1. hexagonal BN, Y incorporated on the B sublattice (YB): DD-RSH-CAM nearest-neighbour distance d_NN of Y (neighbour: N), charge +2 2.14 Å, off-center displacement of Y (charge state +2) 1.38 Å, nearest-neighbour distance d_NN of Y (neighbour: N), charge +1 2.08 Å, off-center displacement of Y (charge state +1) 1.23 Å, nearest-neighbour distance d_NN of Y (neighbour: N), charge 0 2.07 Å, off-center displacement of Y (charge state 0) 1.06 Å
2. an O vacancy near the interface of SiO2 on Si0.75Ge0.25(001) strained to Si, 4.5 Å into the amorphous SiO2 from interface 2, at a site bonded to 2 Si: HSE06 (remark: one site in one model; one charge is only metastable; not converged with the cell's size; this method missed its lab check) +2/+1 trap level above the Si₀.₇₅Ge₀.₂₅ valence band edge -0.11 eV, depth of the (+2/+1) level below the Si₀.₇₅Ge₀.₂₅ conduction band minimum 1.03 eV, +2/+1 CTL referenced to the VBM of amorphous SiO₂ 4.01 eV, energy from the +2/+1 transition level up to the amorphous SiO₂ CBM 3.46 eV, +2/0 trap level above the Si₀.₇₅Ge₀.₂₅ valence band edge -1.12 eV, depth of the (+2/0) level below the Si₀.₇₅Ge₀.₂₅ conduction band minimum 2.04 eV
3. 3C-SiC (F-43m) with Al on 6.25% of the Si sites (3.0×10²¹ cm⁻³), periodic array of neutral dopants, at the undoped r2SCAN lattice, no spin-orbit coupling: TASK on r2SCAN geometries (remark: not checked against measurements) rigid-band Fermi energy measured downward from the valence band edge of the dopant-free host at matched hole density 0.274 eV, DOS at the Fermi level in the rigid-band approximation (undoped host, same hole density) 1.5e+22 per eV per cm³
4. gas-phase negative ion formation via e⁻ + GaH₂Cl → GaHCl⁻ + H: ωB97M-V//ωB97X-D3(BJ) (remark: not checked against measurements) E_th (thermochemical, 0 K) 1.31 eV
5. Ta in place of Al at the 180° domain wall on (21-30) in wurtzite AlN, an IDB* with a kink every 2½ cells, whose step moves those kinks, charge +2, one defect per 82 Å² of wall: PBEsol on r2SCAN+rVV10 geometries (remark: not checked against measurements) domain-wall motion barrier without the defect, for the same wall area 0.940 eV
6. clean (100) surface of TiN, reaction WCl5 → WCl4* + Cl* at a full inhibitor layer of butanethiol (bound by BuSH → C4H9S* + ½ H2; 5.6 per nm²), simulation cell cross-section 1.78 nm²: rev-vdW-DF2//r2SCAN+rVV10 (remark: not checked against measurements; other bonds change too; the inhibitors move aside, over an unknown barrier; the reference layer relaxed to a lower form) ΔE, separated reactants → adsorbed products 1.15 eV
7. 4H-SiC (P63mc), interstitial Pt, net spin 1 μB at charge +1 and 0 μB at charge 0: DD-r2SCAN + one-dimensional multiphonon theory with HSE06 coupling (remark: other routes probably dominate; such values missed their lab check badly, and real capture can be far faster) direct non-radiative multiphonon capture cross-section for electrons at 300 K, defect initially in charge state +1 8.4e-22 cm²
8. amorphous SiO₂ bearing 4.1 OH groups per square nanometer, C atom (in C2H6Si; bonded to 3 H and Si; one of 2 alike) of the adsorbed product of the step O-H* + O-SiMe2(NMe2)* → (O)2SiMe2* + HNMe2 (earlier: SiMe2(NMe2)2 binds at O-H and loses NMe2 as HNMe2), at a coverage of 0.69/nm²: r2SCAN ΔSCF on r2SCAN+rVV10 geometries (remark: not checked against measurements; one small patch, and a learned potential made the glass; the surface is metastable, as it has a lower form; the product may have lower forms) ΔBE(C 1s) relative to C bonded to 3 H and 1 Si in Me2Si(NMe2)2(g) 0.53 eV, initial-state C 1s CLS (ref.: C bonded to 3 H and Si in gas-phase BDMADMS) 0.91 eV, final-state screening contribution to the C 1s core-level shift vs C bound to 3 H and one Si in gaseous bis(dimethylamino)dimethylsilane -0.38 eV
9. gas-phase reaction Rh(acac)(chd) → Rh(acac) + chd, acac: acetylacetonato, chd: 1,3-cyclohexadiene: a collision-limit estimate on PBE0-D3(BJ) (remark: not checked against measurements; a ground state's spin is unsure) upper-bound log10 k(p→∞) at 200 °C, with k in s⁻¹ -14.0, upper-bound log10 k(p→∞) at 300 °C, with k in s⁻¹ -8.0, upper-bound log10 k(p→∞) at 400 °C, with k in s⁻¹ -3.8
10. Si-O• defect near the SiO₂/Si(111) interface in interface model 2, at a depth of 0.7 Å in amorphous SiO₂ from interface 2: HSE06 (remark: one site in one model; shallow levels aren't counted) stable charge state at the Si VBM 0.00 e, defect charge state with the Fermi level at the Si conduction band edge -1 e
11. hydroxylated α-Al2O3(0001), with 15.3 bridging OH per nm², adsorbed product of the step OH* + MeSO3H → O3SMe* + H2O, coverage 0.73 per nm²: r2SCAN on r2SCAN+rVV10 geometries (remark: the product may have lower forms) ΔVL on adsorption with respect to the adsorbate-free substrate 0.61 eV
12. TiN(001)–monoclinic ZrO₂(010)–TiN(001) sandwich structure, O atom (bonded to 2 Zr at 1.96 to 2.24 Å and 1 Ti at 1.98 Å; 2.0 Å into the monoclinic ZrO2(010) from the electrode's outer plane) in a stack: PBEsol ΔSCF on r2SCAN geometries (remark: atoms' shifts narrowly missed their lab check; one small model of the interface; the stack has a lower, rebuilt form; the stack's own moments are left out; the oxide's binding energies are probably too high) O 1s CEBE (zero at E_F, scale calibrated to one measured line) 530.49 eV